Computed values

bilayer with GaTe on top of BiTeI
functional: r²SCAN+rVV10 with HSE06 band edges
band offset CBM(GaTe) − CBM(BiTeI): 1.771 eV

GeH on BiTeI
functional: r²SCAN+rVV10 with HSE06 band edges
remark: unreliable, as it has next to no gap
band offset CBM(GeH) − CBM(BiTeI): 2.155 eV

bilayer with MoO3 on top of HfSe3
functional: r²SCAN+rVV10 with HSE06 band edges
remark: unreliable, as it has next to no gap
band offset CBM(MoO3) − CBM(HfSe3): -0.624 eV

bilayer with BiI3 on top of InSe
functional: r²SCAN+rVV10 with HSE06 band edges
band offset CBM(BiI3) − CBM(InSe): -0.694 eV

bilayer with MgPSe3 on top of BiTeBr
functional: r²SCAN+rVV10 with HSE06 band edges
band offset CBM(MgPSe3) − CBM(BiTeBr): 2.137 eV

bilayer with BiClTe on top of HfNCl
functional: r²SCAN+rVV10 with HSE06 band edges
band offset CBM(BiClTe) − CBM(HfNCl): -0.425 eV

bilayer with PbI2 on top of MoSe2
functional: r²SCAN+rVV10 with HSE06 band edges
band offset CBM(PbI2) − CBM(MoSe2): -0.514 eV

bilayer with PbI2 on top of PtO2
functional: r²SCAN+rVV10 with HSE06 band edges
band offset CBM(PbI2) − CBM(PtO2): 0.366 eV